First-principles data

r²SCAN+rVV10//rev-vdW-DF2 run on the reaction Mo(acac)3* → Mo(CH3C(O)CC(CH3)O)(acac)2* + H* on Mo(110) precovered with 24.0 B per nm², 1.75 nm² cell, acac: acetylacetonate (remark: the same calculation in rev-vdW-DF2 missed its lab check on clean surfaces' barriers; the search may have missed a lower arrangement of the layer) finished: activation barrier from the adsorbed reactant = 1.02 eV, energy of the transition state relative to the gas-phase reactant = -0.89 eV
r²SCAN+rVV10//rev-vdW-DF2 run on decomposition of surface-bound CHCHCHCHCCH to surface-bound CHCHCCHCCH and hydrogen adatom on Ir(100) (remark: the same calculation in rev-vdW-DF2 missed its lab check) finished: activation barrier from the adsorbed reactant = 0.64 eV
RPBE//rev-vdW-DF2 run on reaction SiH2Cl2* → SiH2Cl* + Cl* on Si-terminated MnP-type RhSi(011) (axes b < a < c) precovered with 4.4 PF3 per nm², 1.58 nm² cell (remark: the reactant is unbound in this method, so this means little) finished: activation barrier from the adsorbed reactant = 2.56 eV
optB88-vdW//rev-vdW-DF2 run on reaction C2H2* → 2 CH* on Al-terminated D023-ZrAl3(110) (remark: the same calculation in rev-vdW-DF2 missed its lab check) finished: activation barrier from the adsorbed reactant = 1.05 eV, energy of the transition state relative to the gas-phase reactant = -1.43 eV
optB88-vdW//rev-vdW-DF2 run on the reaction SiH3N(CH3)2* → N(CH3)2* + SiH3* on Co/Si-terminated CoSi(100) precovered with 1.3 iPr-amd per nm², 1.56 nm² cell, iPr-amd: N,N'-diisopropylacetamidinate (remark: the same calculation in rev-vdW-DF2 missed its lab check on clean surfaces' barriers; it may split as it lands; the program warned about an electronic state; only an estimate, as no saddle converged) finished: activation barrier from the adsorbed reactant = 1.19 eV
rev-vdW-DF2 run on loss of one H atom from adsorbed CH3OH to the Ru(0001) surface, leaving CH3O* and H*, at a CH3 precoverage of 5.9 per nm², 1.02 nm² cell (remark: this method missed its lab check on clean surfaces' barriers) finished: activation barrier from the adsorbed reactant = 0.55 eV, reverse activation barrier from the separately adsorbed products = 1.09 eV, energy of the transition state less that on the clean surface, both relative to the gas = 0.10 eV
rev-vdW-DF2 run on reaction SiH2I2* → SiH2I* + I* on Si-terminated PtSi(011) (axes b < a < c) precovered with 4.4 PF3 per nm², 1.58 nm² cell (remark: this method missed its lab check on clean surfaces' barriers; the layer has a lower arrangement that the search missed; the surface itself rearranges; the layer rearranges into a higher form than its reference, and a lower one may exist; the search may have missed a lower arrangement of the layer) finished: activation barrier from the adsorbed reactant = 0.63 eV
rev-vdW-DF2 run on reaction SiH3N(CH3)2* → N(CH3)2* + SiH3* on Ru/Si-terminated CsCl-type RuSi(110) precovered with 4.1 N(CH3)2 per nm², 0.97 nm² cell (remark: this method missed its lab check on clean surfaces' barriers; the surface itself rearranges; the layer rearranges into a higher form than its reference, and a lower one may exist; a pose with a barely broken bond is lower; an adsorbed state may be short-lived; the saddle has no imaginary mode on a rigid slab; further bonds break past the saddle) finished: activation barrier from the adsorbed reactant = 1.74 eV